[PBEsol, for the best-conducting or the mean polarisation] Ca2Mg14Ag3 (space group R-3m), wavelength: 350, thickness: 10: first plasmon energy E_p (best-conducting or mean polarisation) = 10.01 eV
[r2SCAN, for the best-conducting or the mean polarisation] tetragonal Bi2AcNaTe (space group P4/nmm): first plasmon energy E_p (best-conducting or mean polarisation) = 13.93 eV